Simulation summary

With DFT-PBEsol, we obtain for a B_{C} center (site 1 of 4) in monoclinic Hf2ZrC3 in P2/m, no. 10 (16.7% B substitution) a cell parameter a of 5.709 Å, a length of lattice vector b of 3.285 Å, a c-axis length of 8.091 Å, an average nearest-neighbor distance at the 6-coordinate dopant site of 2.370 Å and a relative change in mean atomic volume of 1.712 %.

With PET-MAD-S 1.6 (machine-learned potential), we obtain for monoclinic In2PSb in Cm, no. 8 a ΔH_f of -0.27 eV atom⁻¹.

With rVV10, we obtain for monoclinic Ga2AsI in Cm, no. 8 a DOS within ~0.4 eV of E_F of 0.188 states/eV per atom.

Calculations on hexagonal WS2 in P63/mmc, no. 194 with DFT-r2SCAN (remark: doubtful: it includes the strain energy of another functional's geometry) yield a ΔH_f of -0.90 eV atom⁻¹. Experimentally, it has a formation enthalpy of -62 kcal/mol (298 K).